Calculated properties

According to PBE, tetragonal CFe4SnZr2 (P4/mmm, No. 123) (cell parameters taken from Ti2Fe4SnC) has a computed band gap of 0.0 eV.
At the PBEsol level, hexagonal CrN2Zr (P-6, No. 174) (remark: doubtful) shows a density of 6.822 g/cm³, a mean distance to the nearest neighbour of 2.027 Å, a lattice constant a of 5.081 Å, a lattice constant c of 5.594 Å and a mean distance from the Cr site to its 6 nearest neighbours of 2.039 Å.
At the PET-OMAD-S (machine-learned potential) level, rhombohedral Ge3Pb (R3m, No. 160) shows a shear modulus (Hill average) of 18.64 GPa, a Young's modulus (Hill average) of 49.45 GPa, an elastic constant C11 of 74.45 GPa, an elastic constant C12 of 34.20 GPa, an elastic constant C13 of 31.43 GPa and an elastic constant C33 of 85.50 GPa.
According to r2SCAN, SrTi2ZrO6 (P4/mmm) has a density of states within about 0.2 eV of the Fermi level of 0.486 states/eV per atom.